Computed values

| Compound | Space group | Functional | Remark | Result |
|---|---|---|---|---|
| C8H8Br2N4O2Re | C2/c | r²SCAN+rVV10 | - | average volume per atom 12.7 Å^3/atom |
| Y2CoNiC | P4/mmm | DFT-r2SCAN | - | bulk elastic modulus 113 GPa |
| Ba2Ru3O9(OH) | P212121 | DFT-r2SCAN | - | magnetization 0.16 T |
| YCuGa4 | Cmcm | DFT-r2SCAN | - | shortest Cu–Ga bond length 2.41 Å; first-neighbor distance r(Ga–Ga) 2.62 Å; shortest Y–Ga bond length 2.89 Å |
| LaFeSn3 | I4mm | DFT-r2SCAN | - | formation enthalpy -0.33 eV/atom |
| YZrRh2 | P4/mmm | DFT-r2SCAN | - | color coordinate L* 71; CIE 1976 a* coordinate 5; yellowness (b*) 5; C* 7 |
| Tm2Cu2O5 | Pna21 | DFT-r2SCAN | 4f levels left out | ΔE_hull 29 meV/atom; density 8.03 g/cc; net non-4f magnetic moment 0.00 μB per formula unit |
| La2IrSn8 | P4/mmm | DFT-r2SCAN | - | color coordinate L* 84; CIE 1976 a* coordinate 0.00; yellowness (b*) 1; C* 1 |
| Na4WO2N2 | P-1 | DFT-r2SCAN | - | conduction-band density-of-states effective mass 0.69 m0; conduction band effective density of states Nc at 300 K 1.5e+19 cm⁻³; splitting between the lowest and second-lowest conduction bands 0.87 eV; hole effective mass mh* 6.4 m0; mdh* 9.9 m0; valence band effective density of states Nv at 300 K 7.8e+20 cm⁻³ |
| ZrPd6Zn5 | Cmmm | DFT-r2SCAN | - | ρλ product along the least favorable axis 39.6 ×10⁻¹⁶ Ω m² |
| CsThBS4 | P21/m | DFT-HSE06 | - | theoretical direct band gap 3.38 eV; theoretical energy gap including spin-orbit interaction 3.26 eV; theoretical direct gap Eg,dir with spin-orbit coupling included 3.38 eV |
| Sr4ZrN4 | P-1 | DFT-r2SCAN | - | second-order elastic constant C11 133 GPa; second-order elastic constant C12 47.1 GPa; second-order elastic constant C13 58.4 GPa; second-order elastic constant C22 142 GPa; second-order elastic constant C23 44.0 GPa; second-order elastic constant C33 118 GPa |
| La2NiAu3Sn4 | P-4m2 | DFT-r2SCAN | - | reflectivity at 450 nm 48 %; reflectivity at 550 nm 52 %; reflectivity at 633 nm 55 %; reflectivity at 650 nm 56 % |
| Zr3MnGa3Ge2 | P-62m | DFT-r2SCAN | - | avg. Bader vol. (Zr) 15.4 Å3; avg. Bader vol. (Mn) 14.3 Å3; avg. Bader vol. (Ga) 16.3 Å3; avg. Bader vol. (Ge) 22.5 Å3 |
| InGeO3 | P-31m | DFT-r2SCAN | - | Eg (r2SCAN, no SOC) 1.92 eV |
| sodium trisilicate | C2/c | DFT-r2SCAN | - | conduction-band density-of-states effective mass 0.45 m0; conduction band effective density of states Nc at 300 K 7.6e+18 cm⁻³; splitting between the lowest and second-lowest conduction bands 1.28 eV; hole effective mass mh* 3.0 m0; mdh* 3.1 m0; valence band effective density of states Nv at 300 K 1.3e+20 cm⁻³ |